- monoclinic Mg2Cd2STe3 (Cm), at 1 GPa: DFT (r2SCAN) ε(0) 9
- tetragonal V-Ru-Zn compound VRu2Zn (P4/mmm): vdW-DF-cx (remark: doubtful: it includes the strain energy of another functional's geometry) formation enthalpy -0.3 eV/atom